Simulation summary

Within HSE06, the Si–Sc complex (Si(Hf)–Sc(Hf)) in m-HfO2 (charge -2, spin 1/2, about C1 symmetry, nucleus: O with 1 Si at 1.68 Å and 2 Hf at 2.11 to 2.19 Å, 1.68 Å from the atom with the most spin) is found to have a site-projected net spin of p character (PAW sphere) of 0.036 electrons.